First-principles data

K3LaBr6 (space group R-3), (11-20) surface, 4.1 Å film by rev-vdW-DF2 -> electron affinity 3.8 eV
HfO2 (space group Pmn21), (100) surface, 3.4 Å film by MS1 -> electron affinity 2.8 eV [lab value: HfO2 (phase not stated): electron affinity = 2.7 eV]
rock-salt SrS (space group Fm-3m), (001) surface, 9.0 Å film by PBEsol -> electron affinity 2.1 eV
ISbZn (space group Cmcm, #63), free-standing 2D crystal, 2 layers by rVV10 -> electron affinity 4.6 eV